When La₂Mo₂Ge₂C in C2/m, #12 is calculated with DFT (r2SCAN), the band centre from the Fermi level (filled shells, Ge 4s) is -8.72 eV, the electrons per atom (filled shells, Ge 4p) is 2.9, the band centre from the Fermi level (filled shells, Ge 4p) is -2.64 eV, the electrons per atom (filled shells, C 2p) is 3.1 and the band centre from the Fermi level (filled shells, C 2p) is -3.09 eV.
We ran DFT (r2SCAN) on NiGaS₂ in P-4m2, #115 and found that its band centre from the Fermi level (filled shells, S 3p) is -5.09 eV.
We ran DFT (r2SCAN) on Nd₂Fe₂Si₂C in C2/m, #12 and found that its band centre from the Fermi level (filled shells, C 2p) is -3.51 eV.
We ran r2SCAN+rVV10 on Ba₅AcS₆ in C2/m, #12 and found that its band centre from the Fermi level (filled shells, S 3p) is -3.84 eV.
We ran r2SCAN+rVV10 on GeVSe₄ in P2/m, #10 and found that its band centre from the Fermi level (filled shells, Se 4p) is -2.64 eV.
When La₂AgBi₄ in P-4m2, #115 is calculated with r2SCAN+rVV10, the band centre from the Fermi level (filled shells, Bi 6s) is -10.55 eV, the electrons per atom (filled shells, Bi 6p) is 3.4 and the band centre from the Fermi level (filled shells, Bi 6p) is -2.02 eV.
When TlAgMnBr5 in C2/c is calculated with r2SCAN+U+rVV10, the band centre from the Fermi level (filled shells, Mn 3d) is -3.74 eV, the electrons per atom (filled shells, Br 4p) is 5.5 and the band centre from the Fermi level (filled shells, Br 4p) is -2.06 eV.
When LaNiAs₂ in P4/nmm, #129 is calculated with DFT (r2SCAN), the band centre from the Fermi level (filled shells, As 4s) is -11.04 eV, the electrons per atom (filled shells, As 4p) is 3.6 and the band centre from the Fermi level (filled shells, As 4p) is -3.29 eV.
We ran DFT (r2SCAN) on LaMo2Ge2C in P4/mmm and found that its band centre from the Fermi level (filled shells, Ge 4s) is -9.33 eV, its electrons per atom (filled shells, Ge 4p) is 2.7, its band centre from the Fermi level (filled shells, Ge 4p) is -3.34 eV, its electrons per atom (filled shells, C 2p) is 3.1 and its band centre from the Fermi level (filled shells, C 2p) is -4.10 eV.
We ran r2SCAN+rVV10 on CsCuAm₂S₄ in Cmcm, #63 and found that its band centre from the Fermi level (filled shells, Am 5f) is -0.70 eV, its electrons per atom (filled shells, S 3p) is 4.6 and its band centre from the Fermi level (filled shells, S 3p) is -3.02 eV.
We ran r2SCAN+rVV10 on Sn₂SbSe₃ in Immm, #71 and found that its band centre from the Fermi level (filled shells, Sb 5p) is -4.00 eV, its electrons per atom (filled shells, Se 4p) is 4.4 and its band centre from the Fermi level (filled shells, Se 4p) is -4.06 eV.
When La₂FeNi₃As₄ in P-4m2, #115 is calculated with DFT (r2SCAN), the band centre from the Fermi level (filled shells, Ni 3d) is -2.13 eV, the electrons per atom (filled shells, As 4s) is 1.6, the band centre from the Fermi level (filled shells, As 4s) is -11.76 eV, the electrons per atom (filled shells, As 4p) is 3.7 and the band centre from the Fermi level (filled shells, As 4p) is -4.12 eV.
When HfMnAs₂ in P-3m1, #164 is calculated with DFT (r2SCAN), the band centre from the Fermi level (filled shells, As 4p) is -3.72 eV.
When Hg₂CrTa₂Se₆ in C2/m, #12 is calculated with r2SCAN+rVV10, the band centre from the Fermi level (filled shells, Se 4p) is -3.72 eV.
When EuCd₂P₂ in P-3m1, #164 is calculated with DFT (r2SCAN), the band centre from the Fermi level (filled shells, P 3p) is -3.54 eV.
We ran r2SCAN+rVV10 on Ga₃Bi₂ in R-3c, #167 and found that its band centre from the Fermi level (filled shells, Bi 6p) is -3.19 eV.
We ran r2SCAN+rVV10 on BiCu₂Te₃ in Cc, #9 and found that its band centre from the Fermi level (filled shells, Te 5s) is -11.35 eV, its electrons per atom (filled shells, Te 5p) is 4.5 and its band centre from the Fermi level (filled shells, Te 5p) is -2.96 eV.
We ran r2SCAN+rVV10 on EuZnSb₂ in P4/nmm, #129 and found that its band centre from the Fermi level (filled shells, Sb 5s) is -9.48 eV, its electrons per atom (filled shells, Sb 5p) is 3.7 and its band centre from the Fermi level (filled shells, Sb 5p) is -2.88 eV.
When In₄Ga₅Bi in Pmmn, #59 is calculated with DFT (r2SCAN), the band centre from the Fermi level (filled shells, Ga 4p) is -3.73 eV, the electrons per atom (filled shells, Bi 6s) is 1.7, the band centre from the Fermi level (filled shells, Bi 6s) is -10.75 eV, the electrons per atom (filled shells, Bi 6p) is 3.1 and the band centre from the Fermi level (filled shells, Bi 6p) is -2.62 eV.
When La₈As₃Se₄ in C2/m, #12 is calculated with r2SCAN+rVV10, the band centre from the Fermi level (filled shells, As 4p) is -2.59 eV, the electrons per atom (filled shells, Se 4p) is 4.4 and the band centre from the Fermi level (filled shells, Se 4p) is -4.27 eV.
When AgInBr₅ in C2/c, #15 is calculated with r2SCAN+rVV10, the band centre from the Fermi level (filled shells, Br 4p) is -2.02 eV.
When CuMnP2Se6 in C2 is calculated with r2SCAN+rVV10, the band centre from the Fermi level (filled shells, Se 4p) is -3.29 eV.
When BaLaNi₂As₂ in P-3m1, #164 is calculated with DFT (r2SCAN), the band centre from the Fermi level (filled shells, Ni 3d) is -1.41 eV, the electrons per atom (filled shells, As 4s) is 1.6, the band centre from the Fermi level (filled shells, As 4s) is -10.79 eV, the electrons per atom (filled shells, As 4p) is 4.2 and the band centre from the Fermi level (filled shells, As 4p) is -2.98 eV.
When KPb₂Cl₆ in P4₂/mnm, #136 is calculated with r2SCAN+rVV10, the band centre from the Fermi level (filled shells, Cl 3p) is -1.96 eV.